First-principles data

Within r2SCAN meta-GGA, MgZn$_{4}$Ga$_{4}$ (I4/mmm, #139) is found to have a NN Zn–Zn separation of 2.69 angstrom, a NN Ga–Ga separation of 2.73 angstrom and a shortest Mg–Ga distance of 2.89 angstrom.